First-principles data

* amorphous Ga-Zn oxide (Ga:Zn = 1:2), O atom (bonded to 2 Ga and 1 Zn at 1.82 to 1.92 Å), defect-free, quenched sample 2: LAK on r2SCAN geometries (remark: such values missed their lab check; a learned potential made the glass) oxygen-17 quadrupolar coupling C_Q 4.94 MHz
* amorphous multicomponent oxide with In, Ga and Zn cations in a mole ratio of 2:2:1, O atom (bonded to 3 In at 2.08 to 2.09 Å), defect-free quenched configuration #2: HSE06 on r2SCAN geometries (remark: such values missed their lab check; a learned potential made the glass) oxygen-17 quadrupolar coupling C_Q 5.87 MHz
* amorphous multicomponent oxide with In, Ga and Zn cations in a mole ratio of 3:1:1, O atom (bonded to 2 In and 1 Ga; 3.62 Å from the defect) at an O vacancy holding one H (charge -1; as H on metal; the missing O was bonded to 2 In and 1 Zn; nearest metals In at 1.6 Å, In at 2.1 Å, In at 2.2 Å, Zn at 2.6 Å and Zn at 3.1 Å): r2SCAN meta-GGA (remark: such values missed their lab check; a learned potential made the glass; it may ionize in a larger cell; metals trap two of the electrons, and in HSE06 such forms are almost never as stable as charge +1) oxygen-17 quadrupolar coupling C_Q 4.19 MHz, asymmetry parameter η of the electric field gradient tensor 0.55
* amorphous multicomponent oxide with In, Ga and Zn cations in a mole ratio of 4:2:3, O atom (bonded to 1 In, 1 Ga and 1 Zn at 1.84 to 2.16 Å), defect-free quenched configuration #3: r2SCAN meta-GGA (remark: such values missed their lab check; a learned potential made the glass) oxygen-17 quadrupolar coupling C_Q 5.09 MHz, asymmetry parameter η of the electric field gradient tensor 0.69
* amorphous multicomponent oxide with In, Ga and Zn cations in a mole ratio of 2:1:1, O atom (bonded to 2 In and 2 Zn; 3.09 Å from the defect) at an O vacancy holding one H (charge -1; as H on metal; the missing O was bonded to 2 In and 2 Zn; nearest metals Zn at 1.5 Å, In at 2.1 Å, In at 2.2 Å, Zn at 2.4 Å and In at 3.4 Å): LAK on r2SCAN geometries (remark: such values missed their lab check; a learned potential made the glass; it may ionize in a larger cell; metals trap two of the electrons, and in HSE06 such forms are almost never as stable as charge +1) oxygen-17 quadrupolar coupling C_Q -2.07 MHz
* amorphous multicomponent oxide with In, Ga and Zn cations in a mole ratio of 1:1:4, O atom (bonded to 1 In, 1 Ga and 2 Zn; 3.23 Å from the defect) at an O vacancy holding one H (charge +1; as H on metal; the missing O was bonded to 1 In and 3 Zn; nearest metals Zn at 1.9 Å, Zn at 1.9 Å, Zn at 1.9 Å, In at 2.4 Å and Zn at 3.4 Å): HSE06 on r2SCAN geometries (remark: such values missed their lab check; a learned potential made the glass) oxygen-17 quadrupolar coupling C_Q 4.51 MHz
* amorphous In-Ga-Zn oxide (In:Ga:Zn = 5:1:6), O atom (bonded to 1 In, 1 Ga and 2 Zn; 2.74 Å from the defect) at an O vacancy (charge 0; the missing O was bonded to 2 In and 2 Zn; nearest metals Zn at 1.7 Å, In at 1.8 Å, In at 2.0 Å, Zn at 2.4 Å and Zn at 3.1 Å): HSE06 on r2SCAN geometries (remark: such values missed their lab check; a learned potential made the glass) oxygen-17 quadrupolar coupling C_Q 2.82 MHz
* amorphous multicomponent oxide with In, Ga and Zn cations in a mole ratio of 1:1:2, O atom (bonded to 1 In and 3 Zn; 2.99 Å from the defect) at an O vacancy (charge +2; the missing O was bonded to 1 In and 3 Zn; nearest metals Zn at 2.0 Å, Zn at 2.0 Å, Zn at 2.3 Å, In at 2.4 Å and In at 3.3 Å): LAK on r2SCAN geometries (remark: such values missed their lab check; a learned potential made the glass; includes a lasting rearrangement of the glass; the sign means little, as η is near 1) oxygen-17 quadrupolar coupling C_Q -2.28 MHz
* low-density a-InGaZnO<sub>4</sub> (ρ = 5.24 g/cm³), O atom (bonded to 2 In and 1 Ga; 2.74 Å from the defect) at interstitial H (charge -1; as H on metal; nearest metals Zn at 1.6 Å, In at 2.0 Å, Ga at 2.9 Å, Ga at 3.1 Å and In at 3.3 Å): LAK on r2SCAN geometries (remark: such values missed their lab check; a learned potential made the glass; usually not the lowest form at this charge) oxygen-17 quadrupolar coupling C_Q 4.72 MHz
* amorphous multicomponent oxide with In, Ga and Zn cations in a mole ratio of 1:3:2, O atom (bonded to 1 In, 1 Ga and 1 Zn; 3.45 Å from the defect) at interstitial H (charge -1; as H on metal; nearest metals Ga at 1.5 Å, Zn at 2.5 Å, In at 2.5 Å, Ga at 3.0 Å and Zn at 3.4 Å): LAK on r2SCAN geometries (remark: such values missed their lab check; a learned potential made the glass; usually not the lowest form at this charge) oxygen-17 quadrupolar coupling C_Q 5.23 MHz
* amorphous In-Ga oxide (In:Ga = 3:1), O atom (neighbours In at 2.04 Å (which has 5 O), In at 2.13 Å (6 O), In at 2.14 Å (6 O), Ga at 2.34 Å (4 O); 2.54 Å from the defect) at an O vacancy holding two H (charge 0; as two H on metals; the missing O was bonded to 1 In and 2 Ga; nearest metals Ga at 1.9 Å, Ga at 2.0 Å, In at 2.3 Å, In at 3.2 Å and Ga at 3.2 Å): r2SCAN meta-GGA (remark: such values missed their lab check; a learned potential made the glass) oxygen-17 quadrupolar coupling C_Q 2.22 MHz, asymmetry parameter η of the electric field gradient tensor 0.34
* glassy In<sub>2</sub>O<sub>3</sub>, O atom (bonded to 3 In at 2.07 to 2.17 Å), defect-free quenched configuration #1: r2SCAN with semicore states (remark: such values missed their lab check; a learned potential made the glass) oxygen-17 quadrupolar coupling C_Q 5.90 MHz